[SCAN+rVV10] GaBa4(0 0 1) surface [I4/m], t_film = 12.5 Å: DOS near E_F (about ±0.2 eV) = 1.227 states/eV per atom
[v2-sregTM] Hf4SbAsP2 [P-6m2], (11-20) surface, 9.3 Å film: work function Φ = 4.09 eV
[MACE-MPA-0 (machine-learned potential)] TaTiO4 [P2_1/c]: VRH shear modulus G = 76.32 GPa, Young's modulus E in the Hill approximation = 202.0 GPa, Poisson's ratio (Voigt–Reuss–Hill average) = 0.323, aggregate compressional wave velocity V_P = 6.439 km s⁻¹, transverse sound velocity v_t of the polycrystalline aggregate = 3.291 km s⁻¹, elastic-constant Debye temperature T_D = 486.3 K
[DFT-HSE06] RuPdSrGe2 [I-4m2], neutral germanium vacancy (VGe), 25-atom cell, μ_i = μ_i(pure element) (remark: doubtful: it includes the strain energy of another functional's geometry): defect formation energy = 2.89 eV